monoclinic (P21/c) HfO2 with Ti on 18.8% of the cation sites, stress-free, one quasi-random Hf26Ti6O64 cell by DFT (LDA) => ε_r^S (static, mean) 20.2, minimum principal value of the static relative permittivity tensor at fixed strain 15.9, intermediate principal low-frequency dielectric constant at constant strain, ionic plus electronic 21.2, highest principal component of the static clamped-strain permittivity 23.6
amorphous SiO2 film surface with an areal OH density of 4.1/nm², reaction O-H* + RuCpEt(CO)2 → O-RuEt(CO)2* + CpH (RuCpEt(CO)2 = dicarbonyl(cyclopentadienyl)(ethyl)ruthenium), lateral cell area: 1.45 nm² by ωB97M-V//r2SCAN+rVV10 (remark: not checked against measurements; one patch of a glass that a learned potential made; the reference surface relaxed to a lower form; the slab has a lower form) => reaction energy with the products still adsorbed, referenced to the separated reactants 0.18 eV, E(separated products) − E(separated reactants) 1.22 eV, reaction energy from the separated reactants to the separated products, with the surface annealed 0.96 eV, product desorption energy 1.05 eV